wurtzite aluminum nitride, Al-vacancy-assisted migration of Al-site La, path: the lowest for long-range travel within one plane, charge -3 / r²SCAN (remark: a rival form or path lies close; not checked against measurements) / migration energy Em at ΔV/V0 = -1.5% (hydrostatic): 3.367 eV / migration energy Em at ΔV/V0 = +1.5% (hydrostatic): 3.300 eV / migration barrier Em (ε_biaxial = -2%, (001) plane): 3.096 eV / migration barrier Em (ε_biaxial = +2%, (001) plane): 3.463 eV / minimum hopping barrier among orientations at ε = -1% under uniaxial stress σ ∥ [100]: 3.262 eV / minimum hopping barrier among orientations at ε = +1% under uniaxial stress σ ∥ [100]: 3.310 eV
4H-silicon carbide, migration of the Co interstitial, path: the lowest for long-range travel within one plane, charge +1 / r²SCAN (remark: the supercell may bias an open shell's anisotropy; not checked against measurements) / migration energy Em at ΔV/V0 = -1.5% (hydrostatic): 2.138 eV / migration energy Em at ΔV/V0 = +1.5% (hydrostatic): 1.876 eV / migration barrier Em (ε_biaxial = +2%, (001) plane): 1.758 eV / minimum hopping barrier among orientations at ε = -1% under uniaxial stress σ ∥ [100]: 1.980 eV / minimum hopping barrier among orientations at ε = +1% under uniaxial stress σ ∥ [100]: 1.908 eV
HfSiO4 (space group I41/amd), Ti migration by the interstitial mechanism, path: the lowest for long-range travel along one line, charge +2 / r²SCAN (remark: the supercell may bias an open shell's anisotropy; not checked against measurements) / migration energy Em at ΔV/V0 = -1.5% (hydrostatic): 0.294 eV / migration energy Em at ΔV/V0 = +1.5% (hydrostatic): 0.262 eV / migration barrier Em (ε_biaxial = -2%, (001) plane): 0.431 eV / migration barrier Em (ε_biaxial = +2%, (001) plane): 0.133 eV / minimum hopping barrier among orientations at ε = -1% under uniaxial stress σ ∥ [100]: 0.374 eV / minimum hopping barrier among orientations at ε = +1% under uniaxial stress σ ∥ [100]: 0.294 eV
diamond cubic silicon, migration of the Hf interstitial, path: the lowest for long-range travel, charge +1 / r²SCAN (remark: a change of spin could lower the barrier; this method missed its lab check) / migration energy Em at ΔV/V0 = -1.5% (hydrostatic): 2.553 eV / migration energy Em at ΔV/V0 = +1.5% (hydrostatic): 2.382 eV / lowest migration barrier over all orientations under -2% biaxial strain in the (001) plane: 2.488 eV / lowest migration barrier over all orientations under +2% biaxial strain in the (001) plane: 2.216 eV / minimum hopping barrier among orientations at ε = -1% under uniaxial stress σ ∥ [110]: 2.441 eV / minimum hopping barrier among orientations at ε = +1% under uniaxial stress σ ∥ [110]: 2.382 eV
C54-titanium disilicide, migration of the C interstitial, path: the lowest for long-range travel along one line / PBEsol (remark: a rival form or path lies close; not checked against measurements) / migration energy Em at ΔV/V0 = -1.5% (hydrostatic): 1.107 eV / migration energy Em at ΔV/V0 = +1.5% (hydrostatic): 0.940 eV / migration barrier Em (ε_biaxial = +2%, (001) plane): 0.572 eV / Em under [100] uniaxial stress at -1% strain: 1.106 eV / Em under [100] uniaxial stress at +1% strain: 0.943 eV
IGZO (InGaZnO₄) (space group P2/m), migration of the S interstitial, with its cations ordered, path: the lowest for long-range travel along one line, charge 0 / r²SCAN (remark: a rival form or path lies close; not checked against measurements) / migration energy Em at ΔV/V0 = -1.5% (hydrostatic): 0.532 eV / migration energy Em at ΔV/V0 = +1.5% (hydrostatic): 0.493 eV / migration barrier Em (ε_biaxial = -2%, (001) plane): 0.364 eV / migration barrier Em (ε_biaxial = +2%, (001) plane): 0.611 eV / Em under [100] uniaxial stress at -1% strain: 0.365 eV / Em under [100] uniaxial stress at +1% strain: 0.652 eV
wurtzite zinc oxide, Zn-vacancy-assisted migration of Zn-site Ni, path: the lowest for long-range travel within one plane, charge -2 / r²SCAN (remark: a rival form or path lies close; the supercell may bias an open shell's anisotropy; not checked against measurements) / migration energy Em at ΔV/V0 = -1.5% (hydrostatic): 0.882 eV / migration energy Em at ΔV/V0 = +1.5% (hydrostatic): 1.043 eV / migration barrier Em (ε_biaxial = -2%, (001) plane): 0.826 eV / migration barrier Em (ε_biaxial = +2%, (001) plane): 1.111 eV / minimum hopping barrier among orientations at ε = -1% under uniaxial stress σ ∥ [100]: 0.885 eV / minimum hopping barrier among orientations at ε = +1% under uniaxial stress σ ∥ [100]: 0.949 eV
wurtzite GaN (space group P63mc), Mg migration by the vacancy mechanism, path: the lowest for long-range travel within one plane, on Ga's site, paired with a vacancy of Ga, charge -4 / r²SCAN (remark: the pair may not be bound; a rival form or path lies close; not checked against measurements) / migration energy Em at ΔV/V0 = -1.5% (hydrostatic): 2.154 eV / migration energy Em at ΔV/V0 = +1.5% (hydrostatic): 2.242 eV / migration barrier Em (ε_biaxial = -2%, (001) plane): 2.083 eV / migration barrier Em (ε_biaxial = +2%, (001) plane): 2.301 eV / minimum hopping barrier among orientations at ε = -1% under uniaxial stress σ ∥ [100]: 2.076 eV / minimum hopping barrier among orientations at ε = +1% under uniaxial stress σ ∥ [100]: 2.145 eV
rutile germanium dioxide, Ge-vacancy-assisted migration of Ge-site Si, path: the lowest for long-range travel along one line, charge -4 / r²SCAN (remark: a rival form or path lies close; not checked against measurements) / migration energy Em at ΔV/V0 = -1.5% (hydrostatic): 2.928 eV / migration energy Em at ΔV/V0 = +1.5% (hydrostatic): 2.644 eV / migration barrier Em (ε_biaxial = -2%, (001) plane): 3.119 eV / migration barrier Em (ε_biaxial = +2%, (001) plane): 2.444 eV / Em under [100] uniaxial stress at -1% strain: 2.808 eV / Em under [100] uniaxial stress at +1% strain: 2.722 eV
quartz (silica) (space group P3₂21), migration of the Au interstitial, path: the lowest for long-range travel along one line, charge +1 / r²SCAN (remark: a rival form or path lies close; not checked against measurements) / migration energy Em at ΔV/V0 = -1.5% (hydrostatic): 0.247 eV / migration energy Em at ΔV/V0 = +1.5% (hydrostatic): 0.207 eV / migration barrier Em (ε_biaxial = -2%, (001) plane): 0.285 eV / migration barrier Em (ε_biaxial = +2%, (001) plane): 0.175 eV / minimum hopping barrier among orientations at ε = -1% under uniaxial stress σ ∥ [100]: 0.215 eV / minimum hopping barrier among orientations at ε = +1% under uniaxial stress σ ∥ [100]: 0.188 eV
CuAu-I ordered InGaAs2 (space group P-4m2), Mg migration by the interstitial mechanism, an ordered alloy, path: the lowest for long-range travel within one plane, charge +2 / r²SCAN (remark: a rival form or path lies close; not checked against measurements) / migration energy Em at ΔV/V0 = -1.5% (hydrostatic): 0.890 eV / migration energy Em at ΔV/V0 = +1.5% (hydrostatic): 0.851 eV / migration barrier Em (ε_biaxial = -2%, (001) plane): 0.901 eV / migration barrier Em (ε_biaxial = +2%, (001) plane): 0.828 eV / diffusion barrier for the most favourable orientation under uniaxial loading along [100] of the tetragonal unit cell, strain -1%: 0.872 eV / diffusion barrier for the most favourable orientation under uniaxial loading along [100] of the tetragonal unit cell, strain +1%: 0.855 eV
monoclinic gallium oxide, Ga-vacancy-assisted migration of Ga-site Sn, path: the lowest for long-range travel along one line, charge -2 / r²SCAN (remark: depends on the cell's size; not checked against measurements) / migration energy Em at ΔV/V0 = -1.5% (hydrostatic): 2.874 eV / migration energy Em at ΔV/V0 = +1.5% (hydrostatic): 2.795 eV / migration barrier Em (ε_biaxial = -2%, (001) plane): 2.659 eV / migration barrier Em (ε_biaxial = +2%, (001) plane): 2.951 eV / Em under [100] uniaxial stress at -1% strain: 2.740 eV / Em under [100] uniaxial stress at +1% strain: 2.933 eV
carbon (C) (space group Fd-3m), migration of the Zr interstitial, path: the lowest for long-range travel, charge 0 / r²SCAN (remark: depends on the cell's size; a rival form or path lies close; this method missed its lab check) / migration energy Em at ΔV/V0 = -1.5% (hydrostatic): 3.295 eV / migration energy Em at ΔV/V0 = +1.5% (hydrostatic): 3.371 eV / lowest migration barrier over all orientations under -2% biaxial strain in the (001) plane: 2.504 eV / lowest migration barrier over all orientations under +2% biaxial strain in the (001) plane: 3.246 eV / minimum hopping barrier among orientations at ε = -1% under uniaxial stress σ ∥ [110]: 3.264 eV / minimum hopping barrier among orientations at ε = +1% under uniaxial stress σ ∥ [110]: 3.304 eV
monoclinic HfO2 (space group P21/c), Li migration by the interstitial mechanism, path: the lowest for long-range travel within one plane, charge +1 / r²SCAN (remark: not checked against measurements) / migration energy Em at ΔV/V0 = -1.5% (hydrostatic): 1.241 eV / migration energy Em at ΔV/V0 = +1.5% (hydrostatic): 1.175 eV / migration barrier Em (ε_biaxial = -2%, (001) plane): 1.304 eV / migration barrier Em (ε_biaxial = +2%, (001) plane): 1.129 eV / Em under [100] uniaxial stress at -1% strain: 1.184 eV / Em under [100] uniaxial stress at +1% strain: 1.238 eV